First-principles data

* chlorinated (1̄11) facet of m-HfO₂ carrying 9.2 Cl per square nanometre, reaction Hf(tfac)3* + Cl* → Hf vacancy + HfCl(tfac)3(g) (tfac = trifluoroacetylacetonate) at a top Hf atom (originally bonded to 4 O and 3 Cl), lateral cell area of 1.31 nm²: rev-vdW-DF2//r²SCAN+rVV10 (remark: not checked against measurements; crowded by its periodic images; includes the strain of a crowded layer; may include a rearrangement of the surface) desorption energy of the etching product 1.39 eV
* Si(OSiH₃)(OH)₂–OSiH₃ + H₃O⁺(aq) (Si–O acid hydrolysis, SiO₂ cluster model), 4 additional explicit H₂O, etchant at 1 mol L⁻¹, associative reaction path: r²SCAN-D4/SMD//B3LYP-D4 (remark: this method missed its lab check; in ωB97M-V/SMD it lies below a neighboring minimum, so is no barrier from that side; probably too high, as the hydronium must stay beside the bond) ΔG_TS1 relative to the sum of the isolated reactants (Si–O bond making, T = 25 °C) 67.5 kJ/mol, Gibbs free energy of the second transition state (H transfer) relative to the separated reactants at 25 °C 69.1 kJ/mol, TS3 free energy relative to infinitely separated reactants (Si–O scission with 2 H transfers, T = 25 °C) 74.1 kJ/mol
* RhSi (Pnma), P trapped at a vacancy of Rh: DFT (r2SCAN) (remark: not checked against measurements; the lowest interstitial has a host atom off its site, which may take a high barrier to reach; in the undisturbed crystal it would dissolve less, bind to vacancies more strongly and perhaps move faster) log₁₀(N_vac/N_host) for a trapped P fraction of 0.5 at T = 100 °C -31.8, log₁₀(N_vac/N_host) for a trapped P fraction of 0.5 at T = 400 °C -17.7, log₁₀(N_vac/N_host) for a trapped P fraction of 0.5 at T = 800 °C -11.1
* MgAl₂O₄ spinel (Fd3̄m), lead substituting for aluminum (PbAl): r²SCAN with HSE06 band edges (remark: a charge may not be stable; such peaks were too low in GaN; this method missed its lab check on levels) emission maximum assuming radiative hole capture by a center of charge 0 2.55 eV